RPBE//rev-vdW-DF2 predicts that the elementary step (CH3)3CNH2* ⟶ CH3C(CH2)(CH3)NH2* + H* on a Ru(0001) surface precovered with hexafluoroacetylacetonate at 1.3 nm⁻² (1.59 nm² cell, hfac: hexafluoroacetylacetonate) (remark: any barrier to entering the layer is left out) has an energy of the transition state relative to the gas-phase reactant of 0.22 eV.